Simulation summary

Q: What does DFT (PBEsol) give for Sr2SbH [P4/nmm]?
A: The mean atomic volume is 26.2 Å^3/atom.

Task: estimate the HSE12s result for Ca2SiAl [Cmcm].
Answer: density of electronic states g(E) within roughly 0.2 eV on either side of the Fermi level 0.437 states/eV per atom

Q: What does rVV10 give for CdYAl4 [Immm] (remark: doubtful: it includes the strain energy of another functional's geometry)?
A: The heat of formation is -0.18 eV atom⁻¹.

Q: What does SevenNet-l3i5 (machine-learned potential) give for Ir6Zn3Al2Ga [Immm, No. 71]?
A: The VRH shear modulus G is 52.90 GPa, the VRH Young's modulus is 146.2 GPa, the highest Γ-point phonon frequency of the simulation cell is 309.1 cm-1, the energy of mixing ΔE_mix (reference states: Ir2ZnGa and Ir2ZnAl, both in space group Fm-3m) is -2.717 meV per atom, the Voigt-Reuss-Hill Poisson ratio ν_VRH is 0.382 and the longitudinal sound speed in the polycrystalline material is 4.343 km/s.

Q: What does DFT (LDA) give for Be5Hf [P6/mmm, No. 191]?
A: The mean atomic volume is 9.7 Å^3/atom.

Task: estimate the DFT (r2SCAN) result for Hf2RuSi2 [Immm, No. 71] (remark: without LO-TO splitting).
Answer: top zone-centre optical mode 456 cm-1

Task: estimate the HSEsol result for Ti3Sn [Pm-3m, No. 221] (+1% uniaxial strain along [111]) (remark: without LO-TO splitting).
Answer: top zone-centre optical mode 267 cm-1

Task: estimate the MS-PBEl result for Ca2HfZrSb4 [P2/m].
Answer: heat of formation -0.76 eV atom⁻¹

Q: What does PBEsol+SOC give for theta-dinickel silicide?
A: The density of electronic states g(E) within roughly 0.2 eV on either side of the Fermi level is 0.564 states/eV per atom.

Task: estimate the PBEsol+DMFT result for TiAgZn2 [Fm-3m, No. 225].
Answer: theoretical energy band gap 0.00 eV

Task: estimate the r2SCAN+SOC result for Mg3RhGa2 [Immm] (+1% uniaxial strain along [100]).
Answer: mean atomic volume 17.9 Å^3/atom

Q: What does hybrid DFT (HSE06) give for NiAu [P4/nmm, No. 129] (at 8 GPa) (remark: doubtful: the cell isn't fully relaxed)?
A: The theoretical energy band gap is 0.00 eV.

Q: What does PET-OMAD-S+D3(BJ) (machine-learned potential) give for Mg2Hg3Zn3S8 [P3m1, No. 156]?
A: The VRH shear modulus G is 18.49 GPa, the VRH Young's modulus is 50.82 GPa, the single-crystal elastic constant C11 is 89.97 GPa, the single-crystal elastic constant C12 is 54.82 GPa, the single-crystal elastic constant C13 is 50.56 GPa and the single-crystal elastic constant C33 is 119.2 GPa.

Task: estimate the DSH result for Ca3Al2As4 [C2/c, No. 15] (-1.2% biaxial strain in the (010) plane).
Answer: theoretical direct band gap 1.834 eV

Task: estimate the DFT (PBEsol) result for BaCuGe3 [I4mm] (remark: without LO-TO splitting).
Answer: top zone-centre optical mode 204 cm-1

Task: estimate the WC result for ZnZr3 [P-6m2, No. 187].
Answer: mean atomic volume 20.7 Å^3/atom